Within r²SCAN+rVV10, the reaction Mo(CO)6 → Mo(CO)5* + CO on non-crystalline HfO2 with an areal fluorine density of 6.7 atoms nm⁻² (1.19 nm² cell) (remark: this method missed its lab check on barriers; includes a rearrangement of the surface; one patch of a glass that a learned potential made; the slab has a lower form) is found to have an activation barrier from the adsorbed state of 1.39 eV.